Task: estimate the r²SCAN+rVV10 result for C6Cl4Se6Ru2 (space group C2/m, #12) (at 2 GPa).
Answer: hole conductivity effective mass (directional harmonic mean) 1.272 mₑ

Q: What does DFT (LDA) give for PtZrSe3Te (space group Pm, #6) (+1.5% uniaxial strain along [001], other dimensions held)?
A: The electronic density of states near the Fermi level (within about 0.2 eV) is 0.209 states/eV per atom.